vdW-DF-C09 predicts that hcp In (P63/mmc) has a (ρλ)_c of 6.673 10⁻¹⁶ Ω m² and a total energy with respect to the I4/mmm structure of 9.87 meV/atom.
r2SCAN gives TaMo2W3 (P4/mmm) (in the unit cell of TaNb2W3) a (ρλ)_c of 10.24 10⁻¹⁶ Ω m².
PBEsol predicts that BaAl2Ga2 (I4/mmm) (in the unit cell of BaAl2Sn2) has a (ρλ)_c of 42.39 10⁻¹⁶ Ω m².
r2SCAN gives CaTiPt2Al (I-4m2) a (ρλ)_c of 22.35 10⁻¹⁶ Ω m².
PBEsol gives Au4Si (I-42m) a (ρλ)_c of 27.25 10⁻¹⁶ Ω m².
r2SCAN predicts that Y3GeS2 (P-3m1) has a (ρλ)_c of 25.50 10⁻¹⁶ Ω m².
r2SCAN predicts that Ta4GeSi (I422) (in the unit cell of Hf4GeSi) has a (ρλ)_c of 12.86 10⁻¹⁶ Ω m².
PBEsol predicts that BaAu3Si (R3m) has a (ρλ)_c of 16.72 10⁻¹⁶ Ω m² and a total energy with respect to the I4mm structure of -9.46 meV/atom.
r2SCAN predicts that Ca4ZnAl (P4/mmm) has a (ρλ)_c of 15.66 10⁻¹⁶ Ω m².
r2SCAN predicts that SrScSb (P4/nmm) has a (ρλ)_c of 44.06 10⁻¹⁶ Ω m².
r2SCAN predicts that LaGa4 (I4/mmm) has a (ρλ)_c of 38.47 10⁻¹⁶ Ω m².
r2SCAN gives Zr2VC3 (P-3m1) a (ρλ)_c of 12.55 10⁻¹⁶ Ω m².
PBEsol predicts that CaSr3Zn2 (P4mm) (in the unit cell of BaSr3Zn2) has a (ρλ)_c of 22.50 10⁻¹⁶ Ω m².
r2SCAN gives BaZnGa3 (I-4m2) a (ρλ)_c of 20.98 10⁻¹⁶ Ω m².
PBEsol predicts that LaNi2P2 (I4/mmm) has a (ρλ)_c of 12.63 10⁻¹⁶ Ω m².
r2SCAN predicts that Mg2AuAg (P4/mmm) has a (ρλ)_c of 9.399 10⁻¹⁶ Ω m² and a total energy with respect to the Fm-3m structure of 14.80 meV/atom.